* La2Sb(101) surface (No. 129), 8.2 Å thick film: HSE06 hybrid DFT E_vac − EF 2.3 eV
* La2Ru2Ir2As3P (No. 5): r2SCAN meta-GGA formation energy -0.9 eV/atom
* Sb2Se2Te (No. 166), Mg on the Sb site, 1 out of 14: DFT-LDA (remark: doubtful: it includes the strain energy of another functional's geometry) substitutional energy -1.6 eV
* Sr2AuO2Cl (No. 166): r2SCAN meta-GGA calculated Eg 3.0 eV